Simulation summary

| Crystal | Space group | Theory | Remark | Result |
|---|---|---|---|---|
| trigonal VMo₂SiC₄ | P3m1 | PBEsol | doubtful: two programs disagree under PBEsol | elastic constant C11 340.0 GPa; elastic constant C12 234.2 GPa |
| cubic ZrCu₄Sn | F4̄3m | PBEsol | doubtful: the cell is unstable against strain in DFT | elastic constant C11 109.8 GPa; elastic constant C12 149.6 GPa; elastic constant C44 23.98 GPa |
| tetragonal TiNiCu₂ | P4/nmm | EAM (force field) | doubtful: it relaxed to a cell whose proportions differ from the given one's by over 8% | elastic constant C11 114.9 GPa; elastic constant C12 117.7 GPa; elastic constant C13 96.82 GPa; elastic constant C33 119.9 GPa; elastic constant C44 76.84 GPa |
| tetragonal Au₂Cu₃ | I4/mmm | SevenNet-0 (machine-learned potential) | doubtful: the cell is unstable against strain in DFT | elastic constant C11 117.8 GPa; elastic constant C12 142.2 GPa; elastic constant C13 140.9 GPa; elastic constant C33 184.9 GPa; elastic constant C44 42.05 GPa |
| PtAu2Al | I-4m2 | vdW-DF-C09 | doubtful: the cell is unstable against strain in DFT | elastic constant C11 150.1 GPa; elastic constant C12 255.8 GPa; elastic constant C13 162.8 GPa; elastic constant C33 237.0 GPa; elastic constant C44 43.92 GPa |
| KAlSe2 | I-42d | PET-OMAD-S (machine-learned potential) | - | elastic constant C11 65.92 GPa; elastic constant C12 23.00 GPa; elastic constant C13 19.49 GPa; elastic constant C33 21.35 GPa; elastic constant C44 13.91 GPa; highest zone-centre vibration of the computed cell 373.2 cm⁻¹ |
| rhombohedral LuOsH₆ | R3̄m | MACE-MPA-0 (machine-learned potential) | - | elastic constant C11 68.06 GPa; elastic constant C12 161.3 GPa; elastic constant C13 51.34 GPa; elastic constant C33 136.9 GPa; elastic constant C44 2.27 GPa |
| cubic HfPdAgAl | F4̄3m | SevenNet-0 (machine-learned potential) | - | elastic constant C11 148.4 GPa; elastic constant C12 158.3 GPa; elastic constant C44 16.75 GPa |
| trigonal Tl₂PbCl₆ | P3̄m1 | PET-OMat-S (machine-learned potential) | - | elastic constant C11 16.80 GPa; elastic constant C12 7.68 GPa; elastic constant C13 0.96 GPa; elastic constant C33 6.40 GPa; elastic constant C44 -0.20 GPa |
| Rh2Ni4In2BC | I4/mmm | PBEsol | doubtful: the cell is unstable against strain in DFT | elastic constant C11 304.5 GPa; elastic constant C12 184.0 GPa; elastic constant C13 121.8 GPa; elastic constant C33 404.7 GPa; elastic constant C44 -22.01 GPa |
| trigonal K₂BaMnBr₆ | P3̄m1 | MACE-MPA-0 (machine-learned potential) | doubtful: the cell is unstable against strain in DFT | elastic constant C11 12.78 GPa; elastic constant C12 3.31 GPa; elastic constant C13 3.32 GPa; elastic constant C33 26.65 GPa; elastic constant C44 -20.66 GPa |
| cubic Ru₃NbN₄ | Pm3̄m | PBEsol | doubtful: the cell is unstable against strain in DFT | elastic constant C11 556.4 GPa; elastic constant C12 226.0 GPa; elastic constant C44 -66.69 GPa |